Calculated properties

Task: estimate the PBEsol result for SnGeTe2 in P4/mmm.
Answer: volume 28.3 Å³/atom

Q: What does PBE give for Hf5N5S2 in C2/m?
A: The volume is 14.4 Å³/atom.